MACE-MPA-0 (machine-learned potential) run on ScCu2GaO4 (space group P-3m1), biaxially strained by -1.5% in the (0001) plane finished: lowest optical phonon at the zone centre (negative if imaginary) = 48.25 cm⁻¹
PET-OMAD-S (machine-learned potential) run on YAg2 (space group I4/mmm) finished: lowest optical phonon at the zone centre (negative if imaginary) = 109.8 cm⁻¹
LDA run on CuAu-type InGaAs2, 4.5 GPa finished: lowest optical phonon at the zone centre (negative if imaginary) = 43.50 cm⁻¹
PET-OMat-S (machine-learned potential) run on HfMo2CN2 (space group P3m1) finished: lowest optical phonon at the zone centre (negative if imaginary) = 89.29 cm⁻¹
PBEsol run on GeSiO4 (space group Cmmm), uniaxially strained by +1% along [010] finished: lowest optical phonon at the zone centre (negative if imaginary) = 181.8 cm⁻¹, mean electronic relative permittivity = 3.904
Tersoff (force field) run on Ge3Si (space group P-4m2), +2% uniaxial strain along [001] finished: lowest optical phonon at the zone centre (negative if imaginary) = 171.2 cm⁻¹
r2SCAN run on Sr2ZrTiO6 (space group I4/m), -0.5% uniaxial strain along [001] finished: lowest optical phonon at the zone centre (negative if imaginary) = -47.01 cm⁻¹, mean electronic relative permittivity = 4.837, long-wavelength refractive index (mean over directions) = 2.199, birefringence (extraordinary less ordinary index) = 0.018
PBEsol run on Sn4SSe3 (space group P4/mmm), at the lattice parameters of Pb4SSe3 finished: lowest optical phonon at the zone centre (negative if imaginary) = -88.29 cm⁻¹